Computed values

Within SevenNet-l3i5 (machine-learned potential), a nanosheet of CrSiTeS2 (remark: not the ground state; doubtful: the cell and its end members may not have kept one structure) is found to have an energy of mixing from CrSiTe3 and CrSiS3 as such sheets of 30.94 meV/atom.